First-principles data

monoclinic ordered Sr3Si0.25Ge0.75O [Pm] by r2SCAN → mean bond length at the Si site for 8-fold coordination 3.377 Å, mean bond length at the Ge site for 8-fold coordination 3.381 Å
Co6Si3Ge [Cm] by r2SCAN → mean bond length at the Si site for 8-fold coordination 2.312 Å, mean bond length at the Ge site for 8-fold coordination 2.349 Å
orthorhombic Mn3Ir3Co3Pb2Si [Imm2] by PBEsol → mean bond length at the Si site for 8-fold coordination 2.472 Å
orthorhombic Mn3Ir3Co3PbSi2 [Imm2] by PBEsol → mean bond length at the Si site for 8-fold coordination 2.500 Å
orthorhombic RuCo4AlSi4 [Amm2] by PBEsol → mean bond length at the Si site for 8-fold coordination 2.424 Å